Computed values

At the DFT (r2SCAN) level, triclinic Ca3Al3N5 (P-1, #2) shows a B0 of 123 GPa.